DFT results

An In atom (bonded to 4 O and 1 H; to 5 O without the defect; 2.17 Å from the defect) at an O vacancy holding two H (charge +2; as one H on metal and a hydroxyl; the missing O was bonded to 2 In and 1 Ga; nearest metals Ga at 1.8 Å, In at 2.3 Å, In at 2.4 Å, Zn at 3.4 Å and Zn at 3.7 Å) in a-InGaZnO (In:Ga:Zn = 5:1:6) was studied in LAK on r2SCAN geometries (remark: such values missed their lab check, which had only other elements; a learned potential made the glass), where its ¹¹⁵In quadrupolar coupling constant C_Q equals -331 MHz.
Within r2SCAN, an In atom (bonded to 5 O; to 6 O without the defect; 2.47 Å from the defect) at an O vacancy (charge +2; the missing O was bonded to 4 In; nearest metals In at 2.3 Å, In at 2.3 Å, In at 2.5 Å, In at 2.7 Å and Ga at 3.8 Å) in amorphous In-Ga-O with In:Ga = 2:1 (remark: such values missed their lab check, which had only other elements; a learned potential made the glass) is found to have a ¹¹⁵In quadrupolar coupling constant C_Q of 223 MHz and a η_Q of 0.41.
An In atom (bonded to 6 O at 2.10 to 2.42 Å) in amorphous In-Ga-O with In:Ga = 3:1 (defect-free, quenched sample 7) was studied in r2SCAN (remark: such values missed their lab check, which had only other elements; a learned potential made the glass; the sign means little, as η is near 1), where its ¹¹⁵In quadrupolar coupling constant C_Q equals -223 MHz and its η_Q equals 0.96.
Within r2SCAN, an In atom (bonded to 6 O; 3.47 Å from the defect) at an O vacancy (charge +2; the missing O was bonded to 4 Zn; nearest metals Zn at 2.0 Å, Zn at 2.1 Å, Zn at 2.3 Å, Zn at 2.5 Å and Zn at 3.3 Å) in amorphous In-Zn-O with In:Zn = 1:5 (remark: such values missed their lab check, which had only other elements; a learned potential made the glass; includes a lasting rearrangement of the glass; the sign means little, as η is near 1) is found to have a ¹¹⁵In quadrupolar coupling constant C_Q of 213 MHz and a η_Q of 0.95.
An In atom (bonded to 6 O; 3.09 Å from the defect) at an O vacancy with one H 3.4 Å away (charge -1; as H on metal; the missing O was bonded to 2 In, 1 Ga and 1 Zn; the metals nearest to the vacant site are In at 1.9 Å, In at 1.9 Å, In at 2.5 Å, Zn at 2.5 Å and Ga at 3.3 Å) in amorphous In-Ga-Zn oxide (In:Ga:Zn = 3:1:1) was studied in r2SCAN (remark: such values missed their lab check, which had only other elements; a learned potential made the glass; metals trap two of the electrons, and in HSE06 such forms are almost never as stable as charge +1), where its ¹¹⁵In quadrupolar coupling constant C_Q equals 279 MHz and its η_Q equals 0.56.
Within LAK on r2SCAN geometries, an In atom (neighbours O at 2.10, 2.20, 2.23, 2.24 and 2.25 Å; H at 1.96 Å; nearest metal Zn at 3.08 Å; 1.96 Å from the defect) at an O vacancy with one H 4.4 Å away (charge -1; as H on metal; the missing O was bonded to 3 In; the metals nearest to the vacant site are In at 1.5 Å, In at 2.2 Å, Ga at 2.5 Å, In at 2.7 Å and In at 3.5 Å) in a-InGaZnO (In:Ga:Zn = 3:1:2) (remark: such values missed their lab check, which had only other elements; a learned potential made the glass; it may ionize in a larger cell; metals trap two of the electrons, and in HSE06 such forms are almost never as stable as charge +1; includes a lasting rearrangement of the glass) is found to have a ¹¹⁵In quadrupolar coupling constant C_Q of -154 MHz and a η_Q of 0.41.
Within r2SCAN, an In atom (neighbours O at 2.07, 2.11, 2.18 and 2.21 Å; H at 1.98 Å; nearest metal In at 3.26 Å; 1.98 Å from the defect) at an O vacancy holding one H (charge -1; as H on metal; the missing O was bonded to 4 In; nearest metals In at 1.8 Å, In at 2.1 Å, In at 2.5 Å, In at 2.5 Å and Ga at 3.4 Å) in amorphous In-Ga-Zn oxide (In:Ga:Zn = 4:1:1) (remark: such values missed their lab check, which had only other elements; a learned potential made the glass; it may ionize in a larger cell; metals trap two of the electrons, and in HSE06 such forms are almost never as stable as charge +1) is found to have a ¹¹⁵In quadrupolar coupling constant C_Q of -267 MHz and a η_Q of 0.74.
An In atom (bonded to 5 O at 2.05 to 2.30 Å) in amorphous In-Zn-O with In:Zn = 5:1 (defect-free, quenched sample 3) was studied in r2SCAN (remark: such values missed their lab check, which had only other elements; a learned potential made the glass), where its ¹¹⁵In quadrupolar coupling constant C_Q equals -197 MHz and its η_Q equals 0.54.
Within HSE06 on r2SCAN geometries, an In atom (bonded to 5 O; 3.94 Å from the defect) at interstitial H (charge +1; as a hydroxyl; nearest metals Ga at 2.5 Å, Zn at 2.6 Å, Zn at 2.8 Å, In at 2.9 Å and In at 2.9 Å) in amorphous In-Ga-Zn oxide (In:Ga:Zn = 2:3:1) (remark: such values missed their lab check, which had only other elements; a learned potential made the glass) is found to have a ¹¹⁵In quadrupolar coupling constant C_Q of 229 MHz.
An In atom (bonded to 6 O; 2.77 Å from the defect) at interstitial H (charge +1; as a hydroxyl; nearest metals Ga at 2.4 Å, Ga at 2.7 Å, In at 2.8 Å, In at 2.8 Å and In at 2.8 Å) in amorphous In-Ga-O with In:Ga = 1:1 was studied in HSE06 on r2SCAN geometries (remark: such values missed their lab check, which had only other elements; a learned potential made the glass), where its ¹¹⁵In quadrupolar coupling constant C_Q equals 189 MHz.
Within r2SCAN, an In atom (bonded to 5 O; 3.15 Å from the defect) at an O vacancy holding two H (charge 0; as two H on metals; the missing O was bonded to 2 In and 1 Ga; nearest metals In at 1.8 Å, In at 2.1 Å, Ga at 2.9 Å, In at 3.2 Å and In at 3.5 Å) in a-InGaZnO (In:Ga:Zn = 10:1:1) (remark: such values missed their lab check, which had only other elements; a learned potential made the glass) is found to have a ¹¹⁵In quadrupolar coupling constant C_Q of -250 MHz and a η_Q of 0.18.
Within HSE06 on r2SCAN geometries, an In atom (bonded to 6 O; 3.65 Å from the defect) at an O vacancy (charge +2; the missing O was bonded to 2 In and 1 Ga; nearest metals In at 2.0 Å, In at 2.3 Å, Ga at 2.5 Å, In at 3.1 Å and In at 3.4 Å) in amorphous In-Ga-Zn oxide (In:Ga:Zn = 2:1:1) (remark: such values missed their lab check, which had only other elements; a learned potential made the glass; includes a lasting rearrangement of the glass) is found to have a ¹¹⁵In quadrupolar coupling constant C_Q of 118 MHz.
Within LAK on r2SCAN geometries, an In atom (bonded to 5 O; 2.80 Å from the defect) at an O vacancy (charge +2; the missing O was bonded to 3 In and 1 Ga; nearest metals In at 2.0 Å, In at 2.2 Å, Ga at 2.4 Å, In at 2.8 Å and Zn at 3.6 Å) in low-density amorphous InGaZnO4 (4.75 g/cm³) (remark: such values missed their lab check, which had only other elements; a learned potential made the glass; includes a lasting rearrangement of the glass) is found to have a ¹¹⁵In quadrupolar coupling constant C_Q of 153 MHz.
Within HSE06 on r2SCAN geometries, an In atom (bonded to 5 O; 2.94 Å from the defect) at an O vacancy holding two H (charge +2; as one H on metal and a hydroxyl; the missing O was bonded to 1 In, 1 Ga and 1 Zn; nearest metals Zn at 1.9 Å, Ga at 2.1 Å, In at 2.9 Å, Ga at 3.3 Å and Ga at 3.3 Å) in a-InGaZnO (In:Ga:Zn = 1:2:1) (remark: such values missed their lab check, which had only other elements; a learned potential made the glass) is found to have a ¹¹⁵In quadrupolar coupling constant C_Q of 167 MHz.
An In atom (bonded to 5 O at 2.05 to 2.26 Å) in a-InGaZnO (In:Ga:Zn = 2:1:3) (defect-free, quenched sample 6) was studied in r2SCAN (remark: such values missed their lab check, which had only other elements; a learned potential made the glass), where its ¹¹⁵In quadrupolar coupling constant C_Q equals -370 MHz and its η_Q equals 0.29.
Within HSE06 on r2SCAN geometries, an In atom (bonded to 6 O; 2.61 Å from the defect) at an O vacancy holding two H (charge +2; as one H on metal and a hydroxyl; the missing O was bonded to 4 In; nearest metals In at 1.9 Å, In at 2.0 Å, In at 2.4 Å, In at 2.6 Å and In at 3.3 Å) in amorphous In-Zn-O with In:Zn = 2:1 (remark: such values missed their lab check, which had only other elements; a learned potential made the glass; includes a lasting rearrangement of the glass; the sign means little, as η is near 1) is found to have a ¹¹⁵In quadrupolar coupling constant C_Q of 193 MHz.
Within LAK on r2SCAN geometries, an In atom (bonded to 6 O; 3.80 Å from the defect) at an O vacancy holding one H (charge +1; as H on metal; the missing O was bonded to 3 Ga; nearest metals Ga at 1.6 Å, Ga at 2.8 Å, Ga at 2.9 Å, In at 3.1 Å and Ga at 3.5 Å) in amorphous In-Ga-O with In:Ga = 1:2 (remark: such values missed their lab check, which had only other elements; a learned potential made the glass; the sign means little, as η is near 1) is found to have a ¹¹⁵In quadrupolar coupling constant C_Q of -147 MHz.
Within HSE06 on r2SCAN geometries, an In atom (bonded to 5 O; 3.90 Å from the defect) at an O vacancy holding one H (charge +1; as H on metal; the missing O was bonded to 3 In and 2 Zn; nearest metals Zn at 1.9 Å, In at 2.1 Å, In at 2.5 Å, In at 2.7 Å and Zn at 2.7 Å) in amorphous In-Zn-O with In:Zn = 1:2 (remark: such values missed their lab check, which had only other elements; a learned potential made the glass) is found to have a ¹¹⁵In quadrupolar coupling constant C_Q of 155 MHz.
An In atom (bonded to 6 O; to 5 O without the defect; 2.58 Å from the defect) at interstitial H (charge -1; as a hydroxyl; nearest metals Ga at 2.4 Å, Ga at 2.4 Å, Ga at 2.5 Å, In at 2.6 Å and Ga at 2.8 Å) in amorphous In-Ga-Zn oxide (In:Ga:Zn = 1:4:1) was studied in HSE06 on r2SCAN geometries (remark: such values missed their lab check, which had only other elements; a learned potential made the glass; metals trap two of the electrons, and in HSE06 such forms are almost never as stable as charge +1; includes a lasting rearrangement of the glass), where its ¹¹⁵In quadrupolar coupling constant C_Q equals 192 MHz.
Within r2SCAN, an In atom (bonded to 5 O at 2.03 to 2.46 Å) in In2O3 in the amorphous phase (defect-free, quenched sample 7) (remark: such values missed their lab check, which had only other elements; a learned potential made the glass) is found to have a ¹¹⁵In quadrupolar coupling constant C_Q of 275 MHz and a η_Q of 0.34.
Within LAK on r2SCAN geometries, an In atom (bonded to 6 O; 3.52 Å from the defect) at interstitial H (charge -1; as H on metal; nearest metals Ga at 1.5 Å, Ga at 2.2 Å, Ga at 2.6 Å, Ga at 3.2 Å and Ga at 3.3 Å) in amorphous In-Ga-O with In:Ga = 1:5 (remark: such values missed their lab check, which had only other elements; a learned potential made the glass; usually not the lowest form at this charge) is found to have a ¹¹⁵In quadrupolar coupling constant C_Q of 194 MHz.
Within HSE06 on r2SCAN geometries, an In atom (bonded to 6 O; 3.21 Å from the defect) at interstitial H (charge +1; as a hydroxyl; nearest metals Ga at 2.4 Å, Zn at 2.7 Å, In at 2.7 Å, Ga at 2.8 Å and In at 3.2 Å) in a-InGaZnO (In:Ga:Zn = 3:2:1) (remark: such values missed their lab check, which had only other elements; a learned potential made the glass) is found to have a ¹¹⁵In quadrupolar coupling constant C_Q of 350 MHz.
Within HSE06 on r2SCAN geometries, an In atom (bonded to 5 O at 2.09 to 2.21 Å) in a-InGaZnO (In:Ga:Zn = 1:1:4) (defect-free, quenched sample 5) (remark: such values missed their lab check, which had only other elements; a learned potential made the glass) is found to have a ¹¹⁵In quadrupolar coupling constant C_Q of 267 MHz.
An In atom (bonded to 5 O; 3.15 Å from the defect) at an O vacancy holding two H (charge +2; as one H on metal and a hydroxyl; the missing O was bonded to 4 Zn; nearest metals Zn at 1.9 Å, Zn at 1.9 Å, Zn at 2.1 Å, Zn at 3.2 Å and Zn at 3.4 Å) in amorphous In-Zn-O with In:Zn = 1:3 was studied in LAK on r2SCAN geometries (remark: such values missed their lab check, which had only other elements; a learned potential made the glass), where its ¹¹⁵In quadrupolar coupling constant C_Q equals -224 MHz.
An In atom (bonded to 6 O; 3.49 Å from the defect) at an O vacancy (charge 0; the missing O was bonded to 1 In, 1 Ga and 1 Zn; nearest metals Ga at 1.4 Å, Zn at 1.6 Å, In at 2.1 Å, Zn at 3.3 Å and Zn at 3.4 Å) in a-InGaZnO (In:Ga:Zn = 5:1:3) was studied in HSE06 on r2SCAN geometries (remark: such values missed their lab check, which had only other elements; a learned potential made the glass), where its ¹¹⁵In quadrupolar coupling constant C_Q equals 129 MHz.